DFT results

formula; symmetry; case; functional; remark; result
TiSi2; Cmcm, No. 63; substitutional fluorine on the titanium site; r2SCAN + defect scattering theory; "not checked against measurements; a host atom left its site as it relaxed"; "Δρ_0,avg/c in the dilute limit 97.0 μΩ cm per at.%; residual resistivity increase per at.% of defects along [100], dilute limit 77.0 μΩ cm per at.%; specific residual resistivity along the b axis (dilute limit) 164 μΩ cm per at.%; dilute-limit defect resistivity per at.% for current along c 50.4 μΩ cm per at.%"
CoSi2; Fm-3m, No. 225; titanium interstitial; PBEsol + defect scattering theory; not checked against measurements; dρ_0/dc (c → 0) 6.01 μΩ cm per at.%